Computed values

With B3LYP-D4/C-PCM with 12 explicit outer waters, we obtain for aqueous [Si(C2H5O2)(OH)3] (tetrahedral, singlet, ligand bound by 1 alcohol O, protonated at alcohol O; ligand, in any protonation state: ethylene glycol) a mean bond length from Si to the ligand's alcohol O of 1.645 Å, a mean bond length from Si to hydroxide of 1.632 Å, a number of hydrogen bonds donated to the outer waters of 3 and a number of hydrogen bonds accepted from the outer waters of 4.

Calculations on the monoanion [Si(C$_6$H$_6$O$_7$)(OH)$_3$]⁻ in water solution (trigonal bipyramidal, singlet, ligand bound by 1 alcohol O and 1 carboxyl O, protonated at carboxyl O ×2; ligand, in any protonation state: citrate) with B3LYP-D4/C-PCM with 12 explicit outer waters yield a mean bond length from Si to the ligand's alcohol O of 1.689 Å, a mean bond length from Si to the ligand's carboxyl O of 1.888 Å, a mean bond length from Si to hydroxide of 1.692 Å, a number of hydrogen bonds donated to the outer waters of 4 and a number of hydrogen bonds accepted from the outer waters of 8.